Calculated properties

Within PBEsol, a boron atom occupying a carbon lattice site (site 2 of 6) in Al4 C6 Hf2 Zr1 [#160] (1 in 24) is found to have a DOS within ~0.4 eV of EF of 0.144 states/eV per atom. Within r2SCAN, Mg3Y3Zn2Al [P-62m] is found to have a DOS within ~0.2 eV of EF of 0.496 states/eV per atom. Within HSE06, Al1 Ba1 H1 Sn1 (11-20) [#156] (9.1 Å film) is found to have a specific surface energy of 0.76 J m⁻². Ga2 In2 S1 Te3 (11-20) [#160] (8.3 Å film) was studied in HISS (remark: doubtful: it includes the strain energy of another functional's geometry), where its specific surface energy equals 0.06 J m⁻².